Computed values

Substitutional lead on the zinc site in zinc indium gallium oxide ZnInGaO4 in R3m (ordered cell, defect charge +2) was studied in r2SCAN, where its on-site spring constant k_min of lead in the most compliant direction equals 22.8 eV/Å², its Pb self-force constant in the principal direction of intermediate stiffness equals 22.8 eV/Å² and its largest eigenvalue of the on-site force-constant matrix of Pb equals 24.8 eV/Å².